Calculated properties

According to RPBE//rev-vdW-DF2, the reaction H$_{2}$* + O* → OH* + H* on Mo(110) precovered with 8.0 O per nm² (1.12 nm² surface supercell) (remark: not checked against measurements) has a reaction energy with each species adsorbed separately of -0.04 eV. According to rev-vdW-DF2, the reaction TaI$_{5}$* + AlI$_{3}$* → AlI$_{4}$* + TaI$_{4}$* on the Al-terminated Al$_{3}$Ta(110) surface (remark: this method puts whole depositions too far uphill; a bond is so stretched that an adsorbate may be little more than its pieces) has a reaction energy with each species adsorbed separately of -0.65 eV. At the rev-vdW-DF2//r²SCAN+rVV10 level, the etch step Cl(g) → Cl (on the site's own Si), with the surface's Si-Si (the named bond) parted (the first reaction of Cl• near the Si-Si back bond of (*Si)2SiCl2; once the site has reacted with 1 HCl) on (111) surface of silicon with one H atop every top-layer Si atom (surface unit cell of 1.15 nm²) (remark: not checked against measurements; the path was followed in a higher electronic state; without the halogen atom's spin-orbit coupling) shows a reaction energy referenced to the separated reactants of -1.76 eV. At the HSE06-D3(BJ)//r²SCAN+rVV10 level, the reaction C7H5O2* + H* → PhCOOH at a full inhibitor layer of benzoic acid (bound by PhCOOH + NH2* → C7H5O2* + NH3; 4.3 per nm²) on amorphous Si$_{3}$N$_{4}$ surface with 4.3 NH$_{2}$ nm⁻² and 4.3 NH nm⁻² (1.16 nm² surface unit cell) (remark: r2SCAN+rVV10 missed its lab check on layers' densities and losses; its edge-sharing tetrahedra may be unusually reactive; one patch of a glass that a learned potential made; other bonds change too; the slab has a lower form) shows a ΔE$_{rxn}$ (adsorbed products) of 2.46 eV, a reaction energy after desorption of the gaseous product of 3.49 eV and an energy cost of desorbing the volatile by-product of 1.03 eV. According to r²SCAN+rVV10, the reaction O-H* + Ru(EtCp)2 → O-Ru(EtCp)* + EtCpH (Ru(EtCp)2 = bis(ethylcyclopentadienyl)ruthenium) at a full inhibitor layer of (3-aminopropyl)triethoxysilane (bound by APTES + H* → SiC7H18NO2* + C2H6O; 1.4 per nm²) on amorphous SiO$_{2}$ with 4.1 OH/nm² (1.45 nm² surface unit cell) (remark: not checked against measurements; one patch of a glass that a learned potential made; the slab has a lower form) has an E(adsorbed products) − E(separated reactants) of 1.14 eV. According to RPBE//rev-vdW-DF2, the MoSi$_{2}$(110) surface step CH$_{3}$C(CH$_{2}$)(CH$_{3}$)N(a) → CH$_{3}$C(CH$_{2}$)CH$_{3}$(a) + N(a) (tetragonal phase, Mo/Si-terminated) (remark: not checked against measurements) has a reaction energy with each species adsorbed separately of -0.14 eV. At the r²SCAN+rVV10//rev-vdW-DF2 level, the step in which adsorbed CH$_{3}$CH(CH$_{3}$)NC(CH$_{3}$)NC(CH$_{2}$)CH$_{2}$ and adsorbed O react to give adsorbed CH$_{3}$C(CH$_{3}$)NC(CH$_{3}$)NC(CH$_{2}$)CH$_{2}$ and adsorbed OH on Cu(111) (remark: not checked against measurements) shows a reaction energy with each species adsorbed separately of 0.28 eV. According to r²SCAN+rVV10, the reaction O-H* + HfCp2Cl2 → O-Hf(C5H5)2Cl* + HCl (HfCp2Cl2 = dichlorobis(cyclopentadienyl)hafnium) on hydroxylated m-ZrO$_{2}$($\bar{1}$11) slab carrying 4.5 bridging OH per nm² (1.33 nm² surface unit cell) (remark: not checked against measurements) has a reaction energy including product desorption, relative to the separated reactants of -0.63 eV.